First-principles data

compound & case & method & remark & harmonic wavenumber [1/cm] & harmonic wavenumber ν̃ of the deuterated analogue (D instead of H) [1/cm] \\
\hline
a-SiO₂ with 4.1 surface OH sites per nm² & band of the rock of CH2 bonded to C and Si (mixed with the rock of CH2 bonded to two C; one mode per cell) at the reacting site after the step O-H* + O-Si(nPr)Cl2* → (O)2Si(nPr)Cl* + HCl (earlier: Si(nPr)Cl3 binds at O-H and loses Cl as HCl), supercell cross-section 1.5 nm² & r²SCAN+rVV10 & such values missed their lab check in r2SCAN+rVV10; one small patch, and a learned potential made the glass; the product may have lower forms; less sure, as it couples to atoms that were held & 677 & 522 \\